Computed values

Compound, System, Functional, Remark, Result
gold(111) coating on copper aluminum oxide (011̄2), -, r2SCAN+rVV10 with HSE06 band edges, -, electron barrier height 2.04 eV
interfacial Ti_Ni in NiGe(001)/Ge(001), areal density 1.03 × 10¹⁴ cm⁻², DFT (r2SCAN), the Fermi level reaches a band edge; an idealized interface; this method failed its lab check, Schottky barrier height for electrons 0.36 eV; SBH for holes -0.01 eV
tungsten diboride (0001)/InGaN₂(100) [wurtzite (11-20)] Schottky contact, -, r2SCAN+rVV10 with HSE06 band edges, this method failed a lab check: a barrier's change between two metals on one substrate, electron barrier height -0.16 eV; hole barrier height 1.75 eV
titanium aluminide (110)/barium zinc oxysulfide (010) Schottky contact, -, r2SCAN+rVV10 with HSE06 band edges, this method failed a lab check: a barrier's change between two metals on one substrate, electron barrier height 0.60 eV; hole barrier height 2.78 eV
P in place of Ge or Si at the interface of Ti5Si3(0001) on Si0.5Ge0.5(111), 1.88×10¹⁴ per cm², DFT (r2SCAN), another sort of site lies lower; an idealized interface; this method failed its lab check, Schottky barrier height for electrons 0.44 eV; SBH for holes 0.16 eV
NbIr on α-Ga2O3(0001), -, r2SCAN with HSE06 band edges, this method failed its lab check, electron barrier height 0.31 eV; hole barrier height 4.31 eV
CuAl(001)/barium peroxide (001) Schottky contact, -, r2SCAN+rVV10 with HSE06 band edges, this method failed a lab check: a barrier's change between two metals on one substrate, electron barrier height 3.00 eV; hole barrier height 0.86 eV
Pm-3m VRh3(100) on Pna21 MgGeN2(010), -, r2SCAN+rVV10 with HSE06 band edges, this method failed a lab check: a barrier's change between two metals on one substrate, electron barrier height 1.42 eV; hole barrier height 2.74 eV
Ti2AlN on GaN(0001), -, r2SCAN with HSE06 band edges, this method failed its lab check, electron barrier height -0.23 eV; hole barrier height 3.38 eV
F-terminated diamond(111) contacted by ZrMo₂, -, r2SCAN with HSE06 band edges, this method failed its lab check, electron barrier height 0.27 eV; hole barrier height 5.03 eV
NiSi(101)/Si(111) contact with As dopant atoms on interfacial Si sites, areal density 1.95 × 10¹⁴ cm⁻², DFT (r2SCAN), a lone dopant may differ; an idealized interface; this method failed its lab check, Schottky barrier height for electrons 0.45 eV; SBH for holes 0.33 eV
P21/m MoTe2(001) on Pnma YF3(010), -, r2SCAN+rVV10 with HSE06 band edges, this method failed a lab check: a barrier's change between two metals on one substrate, electron barrier height 4.31 eV; hole barrier height 6.01 eV